Calculated properties

## InGaZnO4 (amorphous, quench rate = 270 K/ps), In atom (with a share of the trapped electrons; neighbours O at 2.22, 2.32 and 2.34 Å; nearest metal Zn at 2.77 Å; 4.44 Å from the defect) at interstitial H (charge -1; as a hydroxyl; nearest metals Ga at 2.4 Å, In at 2.5 Å, Zn at 2.5 Å, In at 2.8 Å and In at 2.8 Å)
r²SCAN results
remark: such values missed their lab check, which had only other elements; a learned potential made the glass; metals trap two of the electrons, and in HSE06 such forms are almost never as stable as charge +1; includes a lasting rearrangement of the glass
quadrupole coupling constant C_Q of ¹¹⁵In: -312 MHz
quadrupolar asymmetry: 0.33